Computed values

When the transition state of the gas-phase oxygen transfer WOCl4 + CO → WCl4 + CO2 (singlet path) is calculated with ωB97X-D3(BJ), the interatomic distance R(W-O) of the cleaving bond is 1.82 Å, the Mayer bond order of the breaking W–O bond is 1.46, the C-O distance (forming bond) is 1.62 Å and the MBO of the forming C–O bond is 0.48.

When TS2 for cleavage of the W–O bond of the WO3 model cluster WO2(OH)-OWO2OH by H3PO4 in water (3 further explicit waters, etchant at 1 mol/L, a path on which the metal first binds the new group; at this point: W-O forms) is calculated with B3LYP-D4/C-PCM, the length of the W–O bond to the leaving group is 1.973 Å, the imag. freq. (abs. value) is 57 cm-1, the W-O distance (forming bond) is 2.850 Å and the entering group–reaction centre–leaving group angle is 82 deg.

When gaseous WOCl4(AsH3)⁺ (doublet, in loosely held pieces, cation of: (arsine)tetrachlorooxotungsten) is calculated with ωB97X-D3(BJ) (remark: DFT may falsely share the charge between the ion's pieces), the r(W-O) is 1.655 Å, the closest W-Cl distance is 2.220 Å and the r(W-As) is 4.140 Å.

When the gas-phase protolysis WCl5 + CH3OH → W(CH3O)Cl4 + HCl is calculated with ωB97X-D3(BJ), the length of the newly formed W–O bond in the first product is 1.79 Å, the Mayer's bond order for the new tungsten-oxygen bond in the first-listed product is 1.30, the q_Hirshfeld(W) in product 1 is 0.58 e, the new H–Cl bond length in the second product is 1.28 Å and the H–Cl Mayer bond order in the second product (new bond) is 0.99.

When the gas-phase reaction WCl5 + Si(OH)(NH2)3 → W(OSi(NH2)3)Cl4 + HCl (second reactant: a molecular model of a silanol on nitride; surface modeled: silicon nitride) is calculated with ωB97X-D3(BJ), the length of the newly formed W–O bond in the first product is 1.77 Å, the Mayer's bond order for the new tungsten-oxygen bond in the first-listed product is 1.38, the q_Hirshfeld(W) in product 1 is 0.59 e, the new H–Cl bond length in the second product is 1.28 Å and the H–Cl Mayer bond order in the second product (new bond) is 0.99.

We ran ωB97X-D3(BJ) on gaseous W(OH)2⁻ (quartet, anion of: dihydroxotungsten) and found that its center–ligand internuclear distance R(W–O) is 1.977 Å and its bond angle ∠(O–W–O) is 174 deg.

When the gas-phase reaction WF6 + Si(OH)(CH3)(OSiH3)2 → W(OSi(CH3)(OSiH3)2)F5 + HF (second reactant: a molecular model of a silanol beside a methyl; surface modeled: a low-k organosilicate) is calculated with ωB97X-D3(BJ), the length of the newly formed W–O bond in the first product is 1.82 Å, the Mayer's bond order for the new tungsten-oxygen bond in the first-listed product is 1.29, the q_Hirshfeld(W) in product 1 is 0.96 e, the new H–F bond length in the second product is 0.93 Å and the H–F Mayer bond order in the second product (new bond) is 0.97.

When the gas-phase reaction WCl5 + SiF(OH)(OSiH3)2 → W(OSiF(OSiH3)2)Cl4 + HCl (second reactant: a molecular model of a silanol beside a fluoride; surface modeled: silica) is calculated with ωB97X-D3(BJ), the length of the newly formed W–O bond in the first product is 1.80 Å, the Mayer's bond order for the new tungsten-oxygen bond in the first-listed product is 1.24, the q_Hirshfeld(W) in product 1 is 0.61 e, the new H–Cl bond length in the second product is 1.28 Å and the H–Cl Mayer bond order in the second product (new bond) is 0.99.

We ran B3LYP-D4/C-PCM on the 2nd intermediate in W-O cleavage with HF2⁻(aq) as the etching species and the WO2(OH)-OWO2OH cluster standing in for WO3 (3 further explicit waters, etchant at 1 mol/L, a path on which the metal first binds the new group; at this point: with the bond whole and a new group other than water on the metal) and found that its length of the W–O bond to the leaving group is 1.939 Å.

We ran ωB97X-D3(BJ) on gaseous W(O)Me⁺ (triplet, cation of: methyloxotungsten) and found that its r(W-O) is 1.640 Å, its r(W-C) is 2.062 Å and its θ(C–W–O) is 103 deg.

We ran ωB97X-D3(BJ) on gaseous WO2Me2 (name: dimethyldioxotungsten) and found that its center–ligand internuclear distance R(W–O) is 1.699 Å, its center–ligand internuclear distance R(W–C) is 2.110 Å, its bond angle ∠(C–W–C) is 112 deg, its θ(C–W–O) is 109 deg and its bond angle ∠(O–W–O) is 110 deg.

When the gas-phase reaction WOCl4 + CH3OH → WO(CH3O)Cl3 + HCl is calculated with ωB97X-D3(BJ), the length of the newly formed W–O bond in the first product is 1.84 Å, the Mayer's bond order for the new tungsten-oxygen bond in the first-listed product is 1.21, the q_Hirshfeld(W) in product 1 is 0.73 e, the new H–Cl bond length in the second product is 1.28 Å and the H–Cl Mayer bond order in the second product (new bond) is 0.99.

We ran B3LYP-D4/C-PCM on the third transition state in the aqueous cleavage of the W-O bond of WO2(OH)-OWO2OH (a cluster model of WO3) by F⁻ (3 further explicit waters, etchant at 1 mol/L, a path on which the metal first binds the new group; at this point: W-O breaks) and found that its length of the W–O bond to the leaving group is 3.249 Å and its imag. freq. (abs. value) is 61 cm-1.

When gaseous W(OH)2 (name: dihydroxotungsten) is calculated with ωB97X-D3(BJ) (remark: a ground state's spin is unsure), the center–ligand internuclear distance R(W–O) is 1.830 Å and the bond angle ∠(O–W–O) is 180 deg.

We ran B3LYP-D4/C-PCM on the first activated complex in the rupture of the W-O bond of the WO3 model cluster WO2(OH)-OWO2OH by the combined action of HF and H3O⁺ in aqueous medium (3 further explicit waters, etchant at 1 mol/L, its parts already together, a path on which the metal first binds the new group; at this point: W-F forms and H transfer) and found that its length of the W–O bond to the leaving group is 1.934 Å, its imag. freq. (abs. value) is 92 cm-1, its W-F distance (forming bond) is 3.090 Å and its entering group–reaction centre–leaving group angle is 76 deg.

When gaseous WO2(NMe2)2⁺ (doublet, cation of: bis(dimethylamido)dioxotungsten) is calculated with ωB97X-D3(BJ), the center–ligand internuclear distance R(W–O) is 1.700 Å, the minimum W–N distance between central atom and ligand is 1.918 Å, the longest center-to-ligand W–N distance is 2.074 Å, the bond angle ∠(N–W–N) is 105 deg, the smallest angle between W–N and W–O bonds at the same W atom is 107 deg and the largest N–W–O bond angle is 112 deg.

When gaseous [WOCl4]2 is calculated with PBE0-D3(BJ), the distance from the central W to the ligand O atom is 1.661 Å, the shortest centre–ligand W–Cl bond length is 2.268 Å, the longest W-Cl bond length, centre to ligand is 3.010 Å, the IAO atomic charge at the W center is 1.51 e, the q_Bader(W), central atom is 2.67 e and the separation of the two central atoms is 4.223 Å.

We ran PBE0-D3(BJ) on gaseous W(O)Et4 and found that its distance from the central W to the ligand O atom is 1.688 Å, its shortest centre–ligand W–C bond length is 2.116 Å, its longest W-C bond length, centre to ligand is 2.199 Å, its IAO atomic charge at the W center is 1.54 e and its q_Bader(W), central atom is 2.29 e.

When gaseous WOCl⁻ (triplet, anion of: chlorooxotungsten) is calculated with ωB97X-D3(BJ) (remark: a ground state's spin is unsure), the r(W-O) is 1.717 Å, the r(W-Cl) is 2.391 Å and the θ(Cl–W–O) is 159 deg.

When the first intermediate in the aqueous cleavage of the W-O bond of WO2(OH)-OWO2OH (a cluster model of WO3) by HF2⁻ with NH4⁺ (3 further explicit waters, etchant at 1 mol/L, its parts already together, a path on which the metal first binds the new group; at this point: with the bond whole and a new group other than water on the metal) is calculated with B3LYP-D4/C-PCM, the length of the W–O bond to the leaving group is 1.975 Å, the internuclear separation R(W–F) of the new bond is 2.134 Å and the entering group–reaction centre–leaving group bond angle is 82 deg.

We ran ωB97X-D3(BJ) on gaseous WOCl (name: chlorooxotungsten) and found that its r(W-O) is 1.686 Å, its r(W-Cl) is 2.300 Å and its θ(Cl–W–O) is 140 deg.

We ran B3LYP-D4/C-PCM on TS2 for cleavage of the W–O bond of the WO3 model cluster WO2(OH)-OWO2OH by HCl in water (3 further explicit waters, etchant at 1 mol/L, its parts already together, a path on which the metal first binds the new group; at this point: H transfer) and found that its length of the W–O bond to the leaving group is 2.226 Å and its imag. freq. (abs. value) is 319 cm-1.

When gaseous WO2(NEtMe)2 is calculated with PBE0-D3(BJ), the distance from the central W to the ligand O atom is 1.714 Å, the distance from the central W to the ligand N atom is 1.934 Å, the IAO atomic charge at the W center is 1.77 e and the q_Bader(W), central atom is 2.78 e.

When the gas-phase reaction WCl5 + HOSiH2OSiH2OH → W(OSiH2OSiH2OH)Cl4 + HCl (second reactant: a molecular model of a pair of neighbouring silanols; surface modeled: silica) is calculated with ωB97X-D3(BJ) (remark: the new group bends back onto the metal, which a surface may not allow), the length of the newly formed W–O bond in the first product is 1.84 Å, the Mayer's bond order for the new tungsten-oxygen bond in the first-listed product is 1.15, the length of the newly formed H–O bond in the first product is 0.97 Å, the Mayer's bond order for the new hydrogen-oxygen bond in the first-listed product is 0.89 and the q_Hirshfeld(W) in product 1 is 0.56 e.